Relaxed structures from a DFT study of O on Sb's site at the antiphase boundary on (110) in GaSb (F-43m)

They can include metastable forms, forms that only their symmetry keeps from distorting, and reference structures, such as a clean host or a free molecule. Many lattices were held, and may come from another functional. Learned potentials proposed many of the starting structures, and made any amorphous part.

A periodic cell with the fault and a point defect at one site (64 Ga, 1 O and 63 Sb atoms, charge +1), relaxed in r2SCAN:
128
Lattice="8.673 -6.1327 0 8.673 6.1327 0 0 0 34.7238" pbc="T T T"
Ga 11.143 -3.215 1.106
Sb 4.376 -1.472 1.112
Sb 13.063 -1.419 1.084
Ga 6.542 3.112 1.121
Ga 10.874 3.101 1.136
Sb 8.706 4.658 1.078
Ga 6.778 -2.684 1.297
O 8.203 -1.492 1.527
Ga 8.458 -0.318 2.968
Sb 10.669 1.399 3.153
Sb 6.491 1.513 3.223
Sb 10.761 -4.554 3.313
Sb 6.493 -4.503 3.255
Ga 17.27 0.025 3.258
Ga 4.283 0.061 3.254
Ga 12.975 0.101 3.259
Ga 10.757 3.026 5.317
Ga 6.463 -3.03 5.447
Ga 10.813 -2.96 5.438
Sb 4.258 -1.535 5.386
Sb 8.614 -1.497 5.372
Sb 13.013 -1.477 5.398
Ga 6.496 3.091 5.382
Sb 8.647 4.633 5.419
Sb 2.139 1.484 7.5
Sb 6.454 1.461 7.485
Sb 10.808 1.463 7.478
Sb 15.135 1.465 7.529
Ga 8.632 -0.07 7.644
Ga 4.282 -0.107 7.66
Ga 12.975 -0.092 7.686
Ga 8.645 6.06 7.687
Ga 4.306 -1.505 9.65
Ga 8.644 -1.503 9.623
Ga 12.979 -1.508 9.659
Ga 8.647 4.625 9.651
Sb 10.81 -3.053 9.839
Sb 6.477 -3.05 9.847
Sb 6.474 3.073 9.821
Sb 10.814 3.071 9.817
Sb 4.314 -0.083 11.909
Sb 8.652 -0.086 11.893
Sb 12.99 -0.083 11.914
Ga 2.144 1.438 11.945
Ga 6.485 1.44 11.935
Ga 10.819 1.439 11.934
Sb 8.65 6.043 11.913
Ga 15.159 1.442 11.951
Sb 6.491 -3.126 14.095
Sb 10.826 -3.127 14.09
Ga 4.322 -1.595 14.09
Ga 8.659 -1.594 14.083
Ga 12.996 -1.596 14.093
Sb 6.49 3.004 14.086
Sb 10.827 3.005 14.083
Ga 8.658 4.535 14.095
Sb 4.327 -0.058 16.259
Sb 8.665 -0.058 16.253
Sb 13.002 -0.058 16.26
Ga 2.159 1.473 16.26
Ga 6.496 1.472 16.257
Ga 10.833 1.473 16.255
Ga 15.17 1.473 16.264
Sb 8.665 6.075 16.261
Sb 6.502 -3.118 18.429
Sb 10.839 -3.118 18.426
Ga 4.333 -1.588 18.428
Ga 8.671 -1.587 18.425
Ga 13.007 -1.588 18.429
Sb 6.502 3.013 18.423
Sb 10.838 3.013 18.423
Ga 8.67 4.545 18.429
Sb 4.339 -0.044 20.596
Sb 8.676 -0.044 20.595
Sb 13.013 -0.044 20.597
Ga 2.171 1.488 20.595
Ga 6.507 1.488 20.592
Ga 10.844 1.488 20.592
Ga 15.181 1.488 20.598
Sb 8.676 6.089 20.597
Ga 4.346 -1.595 22.748
Ga 8.681 -1.599 22.747
Ga 13.019 -1.596 22.749
Ga 8.682 4.536 22.748
Sb 6.512 -3.124 22.779
Sb 10.851 -3.123 22.775
Sb 6.514 3.01 22.771
Sb 10.85 3.01 22.771
Sb 8.688 -6.081 24.857
Sb 4.353 0.054 24.856
Sb 8.688 0.051 24.857
Sb 13.025 0.053 24.858
Ga 6.52 -4.529 25.045
Ga 10.856 -4.53 25.038
Ga 6.522 1.606 25.036
Ga 10.855 1.603 25.033
Ga 6.522 -3.096 27.015
Ga 10.867 -3.098 27.008
Ga 6.531 3.044 27.002
Ga 10.859 3.039 26.998
Sb 4.354 -1.543 27.195
Sb 8.694 -1.548 27.197
Sb 13.032 -1.542 27.199
Sb 8.698 4.599 27.204
Ga 8.702 -6.022 29.307
Sb 6.533 -4.498 29.296
Sb 10.878 -4.49 29.293
Ga 4.358 0.095 29.295
Ga 8.7 0.113 29.285
Ga 13.044 0.104 29.294
Sb 6.525 1.625 29.274
Sb 10.87 1.629 29.274
Sb 8.703 -1.507 31.435
Ga 6.544 3.142 31.439
Ga 10.858 3.15 31.439
Ga 6.515 -3.028 31.502
Ga 10.933 -2.956 31.463
Sb 4.364 -1.463 31.455
Sb 13.089 -1.401 31.489
Sb 8.696 4.69 31.47
Ga 8.699 0.278 33.344
Ga 8.65 -6.056 33.649
Sb 10.845 -4.545 33.596
Ga 4.343 0.018 33.654
Ga 13.135 0.152 33.662
Sb 6.474 1.617 33.652
Sb 10.921 1.633 33.652
Sb 6.618 -4.359 33.794

A periodic cell with the fault and a point defect at one site (64 Ga, 1 O and 63 Sb atoms, charge +1), relaxed in r2SCAN:
128
Lattice="8.673 -6.1327 0 8.673 6.1327 0 0 0 34.7238" pbc="T T T"
Ga 6.992 -2.976 1.075
Ga 10.353 -2.978 1.074
O 8.673 -2.144 1.082
Sb 4.556 -1.534 1.067
Sb 12.79 -1.532 1.067
Ga 6.434 3.179 1.071
Ga 10.912 3.178 1.072
Sb 8.673 4.67 1.067
Sb 6.55 -4.542 3.213
Sb 10.794 -4.542 3.213
Ga 4.3 0.037 3.181
Ga 13.046 0.038 3.181
Sb 6.449 1.605 3.218
Sb 10.896 1.605 3.219
Ga 8.672 -6.118 3.282
Ga 8.673 0.239 3.526
Ga 6.458 -3.014 5.377
Ga 10.885 -3.014 5.377
Sb 8.672 -1.537 5.44
Sb 4.321 -1.439 5.396
Sb 13.022 -1.44 5.396
Ga 6.5 3.138 5.421
Ga 10.843 3.138 5.421
Sb 8.671 4.643 5.444
Sb 2.171 1.504 7.497
Sb 6.493 1.489 7.507
Sb 10.85 1.489 7.507
Sb 15.172 1.505 7.497
Ga 4.325 -0.064 7.691
Ga 13.017 -0.064 7.69
Ga 8.671 -0.047 7.691
Ga 8.671 6.089 7.693
Ga 4.331 -1.486 9.661
Ga 8.672 -1.492 9.659
Ga 13.013 -1.486 9.66
Ga 8.672 4.659 9.662
Sb 6.5 -3.034 9.838
Sb 10.844 -3.034 9.838
Sb 6.508 3.099 9.84
Sb 10.835 3.099 9.84
Sb 4.335 -0.068 11.918
Sb 8.673 -0.068 11.915
Sb 13.01 -0.068 11.918
Ga 2.168 1.458 11.948
Ga 6.505 1.457 11.947
Ga 10.841 1.457 11.947
Ga 15.178 1.458 11.948
Sb 8.673 6.065 11.925
Sb 6.505 -3.115 14.095
Sb 10.844 -3.115 14.095
Ga 4.337 -1.583 14.098
Ga 8.674 -1.587 14.097
Ga 13.011 -1.583 14.098
Sb 6.506 3.017 14.095
Sb 10.843 3.017 14.095
Ga 8.674 4.547 14.102
Sb 4.338 -0.052 16.265
Sb 8.675 -0.051 16.262
Sb 13.012 -0.052 16.265
Ga 2.17 1.48 16.263
Ga 6.506 1.479 16.263
Ga 10.844 1.479 16.263
Ga 15.18 1.48 16.263
Sb 8.675 6.082 16.266
Sb 6.507 -3.117 18.428
Sb 10.844 -3.117 18.428
Ga 4.338 -1.587 18.431
Ga 8.676 -1.587 18.43
Ga 13.013 -1.587 18.431
Sb 6.508 3.015 18.428
Sb 10.843 3.015 18.428
Ga 8.676 4.546 18.432
Sb 4.339 -0.049 20.598
Sb 8.675 -0.049 20.599
Sb 13.012 -0.049 20.598
Ga 2.171 1.483 20.595
Ga 6.507 1.482 20.594
Ga 10.844 1.482 20.594
Ga 15.18 1.483 20.595
Sb 8.675 6.084 20.598
Ga 4.338 -1.608 22.747
Ga 8.675 -1.612 22.746
Ga 13.012 -1.608 22.747
Ga 8.675 4.523 22.744
Sb 6.506 -3.135 22.774
Sb 10.845 -3.135 22.773
Sb 6.507 2.998 22.772
Sb 10.844 2.998 22.772
Sb 8.675 -6.101 24.851
Sb 4.337 0.034 24.856
Sb 8.675 0.031 24.855
Sb 13.012 0.034 24.856
Ga 6.507 -4.549 25.033
Ga 10.842 -4.549 25.033
Ga 6.508 1.582 25.031
Ga 10.841 1.582 25.031
Ga 6.502 -3.122 27.003
Ga 10.846 -3.123 27.003
Ga 6.51 3.012 26.998
Ga 10.838 3.012 26.998
Sb 4.334 -1.573 27.19
Sb 8.674 -1.576 27.191
Sb 13.014 -1.573 27.19
Sb 8.674 4.571 27.191
Ga 8.673 -6.053 29.292
Sb 6.502 -4.527 29.277
Sb 10.845 -4.527 29.276
Ga 4.327 0.061 29.292
Ga 8.673 0.077 29.286
Ga 13.02 0.061 29.292
Sb 6.496 1.586 29.264
Sb 10.851 1.586 29.265
Sb 8.673 -1.545 31.433
Ga 6.503 3.11 31.421
Ga 10.843 3.11 31.422
Sb 8.673 4.623 31.426
Ga 6.464 -3.041 31.471
Ga 10.882 -3.041 31.471
Sb 4.322 -1.464 31.474
Sb 13.024 -1.464 31.474
Ga 8.673 0.256 33.331
Ga 8.673 -6.117 33.577
Sb 6.447 1.608 33.647
Sb 10.9 1.608 33.647
Sb 6.555 -4.539 33.656
Sb 10.792 -4.539 33.655
Ga 4.298 0.039 33.678
Ga 13.05 0.039 33.677
